Calculated properties

Task: estimate the binary-encounter-Bethe (BEB) theory on G0W0 levels//ωB97X-D3(BJ) result for gaseous MoCp(OMe) (name: (cyclopentadienyl)(methoxo)molybdenum) (remark: not checked against measurements).
Answer: electron-impact ionization rate constant (Maxwellian EEDF, T_e = 2 eV) 2.5e-15 m³/s, electron-impact ionization rate constant (Maxwellian EEDF, T_e = 3 eV) 1.2e-14 m³/s, electron-impact ionization rate constant (Maxwellian EEDF, T_e = 5 eV) 5.1e-14 m³/s and electron-impact ionization rate constant (Maxwellian EEDF, T_e = 10 eV) 2e-13 m³/s